DFT results

At the G0W0 with spin-orbit coupling level, Be2 C1 Lu1 N1 [P3m1] shows a theoretical band gap of 1.5 eV.
According to DFT (r2SCAN), Be5 H12 K2 [Cm] has a density of 1.09 g/cm³, an energy above competing phases of 23 meV/atom and a cohesive energy of 2.74 eV/atom.
At the DFT (r2SCAN) level, Co1 H6 V2 [Immm] shows a magnetic moment of 0.0 μB per atom.
At the r²SCAN+rVV10 level, Cs2Pt3Se4 [Fmmm] shows a density of 7.55 g/cm³, an energy above competing phases of -9 meV/atom and a cohesive energy of 4.23 eV/atom.
At the the RPA on formation and cohesion (on PBEsol's orbitals) level, beta-Ni3Sb [Fm-3m] shows a formation energy by the RPA of -0.10 eV per atom. As measured, Ni3Sb (δ, Pmmn) has a formation enthalpy of -0.195 eV/atom.
At the r²SCAN+U level, Ni1 O3 Yb1 [P2$_1$/c] shows a density of 8.97 g/cm³ and an energy above competing phases of 1 meV/atom.
According to hybrid DFT (HSE06), Hf1 Hg1 Se2 [P$\bar{3}$m1] has a theoretical band gap of 0.6 eV.
At the HSE06 with spin-orbit coupling level, Au2 Cu1 Rb1 Te2 [Cmme] shows a theoretical band gap of 0.9 eV.